{"formula": "Zn3Ta2O8", "sg": "C2/c", "case": "neutral Zn vacancy, site 4e at 0 0.24 0.25, Zn-rich", "xc": "r2SCAN", "formation energy [eV]": 6.7}
{"formula": "CuAlCr4Te8", "sg": "F-43m", "case": "neutral Te vacancy, site 16e at 0.87 0.87 0.87, Te-rich", "xc": "r2SCAN+rVV10", "formation energy [eV]": 2.7}
{"formula": "alpha-SnSe", "sg": "Pnma, orthorhombic", "case": "neutral Sn vacancy (VSn), Sn-rich growth conditions", "xc": "r2SCAN+rVV10", "formation energy [eV]": 1.9}
{"formula": "orthorhombic PtSi", "case": "neutral Pt vacancy (VPt), Pt-rich growth conditions", "xc": "r2SCAN", "formation energy [eV]": 1.8}
{"formula": "Ho2RuB6", "sg": "Pbam, orthorhombic", "case": "neutral B vacancy (VB), Wyckoff position 4h (0.11, 0.97, 0.5), in the B-rich limit", "xc": "r2SCAN", "formation energy [eV]": 2.8}
{"formula": "Sc2CrFe3", "sg": "P6_3/mmc, hexagonal", "case": "neutral Fe vacancy (VFe), Fe-rich growth conditions", "xc": "r2SCAN", "formation energy [eV]": 2.2}
{"formula": "AgS2O6F2", "sg": "P2_1/c, monoclinic", "case": "neutral F vacancy (VF), Wyckoff 4e, x = 0.11, y = 0.08, z = 0.44, fluorine-rich growth conditions", "xc": "r2SCAN", "formation energy [eV]": 3.1}
{"formula": "Ca2HfO4", "sg": "Pbam", "case": "neutral O vacancy, site 4g at 0.23 0.04 0, O-rich", "xc": "r2SCAN", "formation energy [eV]": 7.0}
{"formula": "L12 Sc3In", "case": "neutral Sc vacancy (VSc), Sc-rich growth conditions", "xc": "r2SCAN", "formation energy [eV]": 1.6}
{"formula": "monoclinic BaBiO3", "sg": "C2/m", "case": "neutral Bi vacancy, site 2a at 0 0 0, Bi-rich", "xc": "r2SCAN", "formation energy [eV]": 3.8}
{"formula": "shandite-type Rh3In2S2", "case": "neutral S vacancy (VS), S-rich growth conditions", "xc": "r2SCAN", "formation energy [eV]": 2.8}
{"formula": "ordered GeSe0.75S0.25", "sg": "P-1, triclinic", "case": "neutral S vacancy (VS), S-rich growth conditions", "xc": "r2SCAN+rVV10", "formation energy [eV]": 2.5}
{"formula": "vulcanite CuTe", "sg": "Pmmn", "case": "neutral Te vacancy, Te-rich", "xc": "r2SCAN+rVV10", "formation energy [eV]": 1.3}
{"formula": "delafossite CuGaO2", "sg": "R-3m, rhombohedral", "case": "neutral O vacancy (VO), O-rich growth conditions", "xc": "r2SCAN", "formation energy [eV]": 5.0}
{"formula": "Tm2Pd2In", "sg": "P4/mbm", "case": "neutral Tm vacancy, Tm-rich", "xc": "r2SCAN", "formation energy [eV]": 3.3}
{"formula": "tetragonal AgGaS2", "case": "neutral S vacancy (VS), S-rich growth conditions", "xc": "r2SCAN", "formation energy [eV]": 2.6}
{"formula": "Pt2Si", "sg": "I4/mmm, tetragonal", "case": "neutral Si vacancy (VSi), Si-rich growth conditions", "xc": "r2SCAN", "formation energy [eV]": 2.3}
{"formula": "YSi3", "sg": "I4/mmm", "case": "neutral Si vacancy, site 16m at 0.19 0.19 0.39, Si-rich", "xc": "r2SCAN", "formation energy [eV]": 0.1}
{"formula": "Ca3Mn2O7", "sg": "Cmc21", "case": "neutral Mn vacancy, Mn-rich", "xc": "r2SCAN+U", "formation energy [eV]": 9.5}
{"formula": "Fe2BP3O12", "sg": "P6_3/m, hexagonal", "case": "neutral Fe vacancy (VFe), Fe-rich growth conditions", "xc": "r2SCAN+U", "formation energy [eV]": 9.8}
{"formula": "Ta3B2", "sg": "P4/mbm", "case": "neutral B vacancy, B-rich", "xc": "r2SCAN", "formation energy [eV]": 3.6}
{"formula": "CaZn2Si2O7·H2O", "sg": "Aea2", "case": "neutral H vacancy, H-rich", "xc": "r2SCAN", "formation energy [eV]": 3.1}
{"formula": "Hf2S", "sg": "P6_3/mmc, hexagonal", "case": "neutral Hf vacancy (VHf), Hf-rich growth conditions", "xc": "r2SCAN", "formation energy [eV]": 2.7}
{"formula": "Ba3Ge4", "sg": "Cmmm, orthorhombic", "case": "neutral Ge vacancy (VGe), under germanium-rich conditions, 8p position at fractional coordinates 0.14, 0.3, 0", "xc": "r2SCAN", "formation energy [eV]": 1.2}
{"formula": "Rb2W3O9(TeO3)", "sg": "P31c, trigonal", "case": "neutral Rb vacancy (VRb), 2b site (1/3, 2/3, 0), Rb-rich conditions", "xc": "r2SCAN", "formation energy [eV]": 5.6}
{"formula": "La2Mo2O7", "sg": "Pnnm, orthorhombic", "case": "neutral La vacancy (VLa), La-rich growth conditions", "xc": "r2SCAN+U", "formation energy [eV]": 7.8}
{"formula": "Ca3Pt2Ga2", "sg": "Pbcm, orthorhombic", "case": "neutral Ga vacancy (VGa), Wyckoff position 4d at (0.36, 0.59, 0.25), in the Ga-rich limit", "xc": "r2SCAN", "formation energy [eV]": 2.0}
{"formula": "Ba3Zn5In2O11", "sg": "F-43m", "case": "neutral Zn vacancy, site 16e at 0.42 0.42 0.42, Zn-rich", "xc": "r2SCAN", "formation energy [eV]": 5.6}
{"formula": "TiCr2AlC2", "sg": "P6_3/mmc, hexagonal", "case": "neutral Al vacancy (VAl), Al-rich growth conditions", "xc": "r2SCAN", "formation energy [eV]": 2.7}
{"formula": "Ca2BiScO6", "sg": "P2_1/c, monoclinic", "case": "neutral Bi vacancy (VBi), Bi-rich growth conditions", "xc": "r2SCAN", "formation energy [eV]": 8.9}
{"formula": "fergusonite YNbO4", "case": "neutral Y vacancy (VY), Y-rich growth conditions", "xc": "r2SCAN", "formation energy [eV]": 15.1}
{"formula": "double perovskite Ba2InTaO6", "case": "neutral Ta vacancy (VTa), Ta-rich growth conditions", "xc": "r2SCAN", "formation energy [eV]": 17.2}